- Al2B2N2AsP (No. 156), 1/1 superlattice: DFT (PBE) hole eff. mass (directional harmonic avg.) 0.324 m₀, shear modulus (VRH average) 108.4 GPa, Hill Young's modulus EH 263.4 GPa, C11 341.4 GPa, C12 73.80 GPa, C13 50.63 GPa
- ordered W0.5Mo0.5SeS (No. 187), 2/2 superlattice: GLLB-SC hole eff. mass (directional harmonic avg.) 0.778 m₀